First-principles data

Rh5Pt2(31-1) surface in C2/m
functional: r²SCAN
electron work function: 5.31 eV